First-principles data

Task: estimate the PBE0 result for wurtzite InN.
Answer: calculated smallest valence-to-conduction band gap at the same k-point 1.092 eV
In the lab, it shows a band gap of 0.7 eV (approximate).

Task: estimate the PBE+D4 result for an ultrathin sheet of ordered BiAsSe<sub>0.5</sub>TeS<sub>1.5</sub> (on the lattice of Bi2Sb2SeTe2S3).
Answer: calculated smallest valence-to-conduction band gap at the same k-point 0.678 eV